clean (0001) surface of ruthenium, inhibitor layer of imidazole (bound by imidazole → C3H3N2* + ½ H2), 1.57 nm² cell; r2SCAN+rVV10 (remark: this method missed its lab check on layers' densities and losses; this form may be reached only by further steps); saturation density of molecules, until sites are exhausted or further molecules bind over 1.5 eV more weakly than the first 4.4 molecules per nm²